Q: What does MACE-MPA-0 (machine-learned potential) give for In substituting for Ge (3-fold site) in Ca3Pt2Rh2Ge4 (space group C2/m) (1 in 12)?
A: The energy of substitution is 0.68 eV.

Q: What does PBEsol give for Pb3S2Se (space group P21/m) (remark: doubtful: it relaxed to a cell whose proportions differ from the given one's by over 8%)?
A: The lowest zone-centre optic mode frequency (negative when imaginary) is 31.01 cm⁻¹.

Task: estimate the PBEsol result for V₂Mg₂O₇ (space group C2/m).
Answer: vt (polycrystal) 3.626 km/s and ΘD (elastic) 528.0 K

Q: What does r²SCAN give for substitutional copper on the platinum site (Cu(Pt)) in PtIrGe (space group F4̄3m) (1 out of 8)?
A: The lattice parameter along the a axis is 5.758 Å, the mean distance between the dopant and its 4 nearest neighbours is 2.481 Å and the relative change in volume per atom is -0.573 %.

Q: What does r²SCAN give for the (100) surface plane of Zn₂CdMg₂S₅ (space group I4̄m2) (film thickness 7.8 Å)?
A: The conduction band minimum below the vacuum level is 3.47 eV.

Task: estimate the r²SCAN+rVV10 result for a neutral missing cobalt atom (v(Co)) in CuCoCa₂N₂ (space group Pmmm) (24-atom simulation cell).
Answer: total spin moment per cell 3 Bohr magnetons and maximum local spin moment 2.122 Bohr magnetons

Q: What does r²SCAN give for TiRuAgAl (space group I-4m2)?
A: The lattice parameter along the a axis is 3.748 Å and the unit-cell parameter c is 8.589 Å.

Task: estimate the r²SCAN result for the (100) surface plane of NiNbSi (space group P4/nmm) (film thickness 3.5 Å).
Answer: electron work function 4.27 eV

Q: What does PBEsol give for BaIrPdO6 (space group P312)?
A: The volume per atom is 14.9 Å^3/atom.

Task: estimate the PBEsol result for a neutral missing aluminum atom (v(Al)) in Al₂ScP₃ (space group P6̄m2) (24-atom simulation cell).
Answer: near-Fermi-level density of states (DOS, window half-width ≈ 0.4 eV) 0.486 states/eV per atom

Q: What does r²SCAN give for substitutional calcium on the barium site (Ca(Ba)) (8-fold site) in Ni₅Ba₆O₁₅ (space group R32) (1 out of 6)?
A: The lattice parameter along the a axis is 9.790 Å, the unit-cell parameter c is 12.68 Å, the mean distance between the dopant and its 8 nearest neighbours is 2.628 Å and the relative change in volume per atom is -3.230 %.

Q: What does rev-vdW-DF2 give for Pt₂TiZrSi₂ (space group Pmc2₁)?
A: The near-Fermi-level density of states (DOS, window half-width ≈ 0.4 eV) is 0.378 states/eV per atom.

Q: What does r²SCAN give for AlSc₄YN₆ (space group C2/m) (remark: doubtful)?
A: The electron effective mass is 0.29 mₑ.

Task: estimate the vdW-DF-C09 result for the (010) surface plane of W₂VGeSi₅ (space group Fmm2) (film thickness 20.4 Å).
Answer: electron work function 4.35 eV

In experiments on ZrI2 (P21/m), the band gap is 0.1 eV (α (β-MoTe2 type), approximate, electrical).
Task: estimate the HSE12 result for alpha-ZrI₂.
Answer: computed smallest valence-to-conduction band gap at the same k-point 0.947 eV

Q: What does r²SCAN+D3(BJ) give for the (110) surface plane of Mo₂TiZr₃N₆ (space group C2/m) (film thickness 8.9 Å)?
A: The near-Fermi-level density of states (DOS, window half-width ≈ 0.2 eV) is 0.307 states/eV per atom.

Task: estimate the r²SCAN result for a neutral nitrogen interstitial defect (Nᵢ) in Fe₄LaSr₃O₁₂ (space group Im3̄m) (40-atom simulation cell).
Answer: near-Fermi-level density of states (DOS, window half-width ≈ 0.4 eV) 0.219 states/eV per atom, spin polarization near the Fermi level -32.71 % and maximum local spin moment 3.659 Bohr magnetons

Q: What does PBEsol give for substitutional lithium on the magnesium site (Li(Mg)) in Sc₆Mg₂O (space group Fm3̄m) (1 out of 8)?
A: The near-Fermi-level density of states (DOS, window half-width ≈ 0.4 eV) is 1.175 states/eV per atom.

Task: estimate the r²SCAN+SOC result for the (100) surface of SrSn2Te3 (space group Immm) (9.1 Å film) (remark: doubtful: it includes the strain energy of another functional's geometry).
Answer: surface energy per unit area 0.26 J/m²

Q: What does HSE06 give for a neutral copper antisite on the selenium site (Cu(Se)) (next to 3 Cu and 1 Ge) in Cu₆TiGeSe₈ (space group I4̄m2) (pure-element reservoirs, 32-atom supercell) (remark: doubtful: it includes the strain energy of another functional's geometry)?
A: The energy of formation is 1.75 eV.

Task: estimate the PET-OMAD-S (machine-learned potential) result for Ti₃Hf₄CN₆ (space group R3m).
Answer: heat of formation -1.81 eV per atom

Q: What does HSE06 give for a (100) film of YFe4Ge2 (about 7 Å thick, with Si for the outermost Ge) (remark: doubtful)?
A: The electron work function is 4.55 eV.

Q: What does vdW-DF-cx+U give for substitutional oxygen on the boron site (O(B)) in CrB-type NiB (25% O-doped)?
A: The near-Fermi-level density of states (DOS, window half-width ≈ 0.4 eV) is 0.396 states/eV per atom.

Task: estimate the PBEsol result for the (110) surface plane of CdCoMnSi (space group P4mm) (film thickness 7.8 Å).
Answer: magnetic moment 0.78 μB per atom